DFT results

formula; system; theory; remark; coverage-induced change in adsorption energy from the clean surface (positive if weaker) [eV]
Mo(CH2CHCH2)Cp(CO)2 adsorbed on Mo(110) precovered with 4.6 O per nm²; surface cell area 1.75 nm²; r2SCAN+rVV10//rev-vdW-DF2; "the same calculation in rev-vdW-DF2 missed its lab check on clean surfaces; it may split as it lands"; 0.47
NH3 adsorbed on Ru(0001) precovered with 1.3 chd per nm²; 1.59 nm² cell, chd: 1,3-cyclohexadiene; optB88-vdW//rev-vdW-DF2; "the same calculation in rev-vdW-DF2 missed its lab check on clean surfaces; the search may have missed a lower arrangement of the layer; the clean surface's cell may differ in width"; 0.19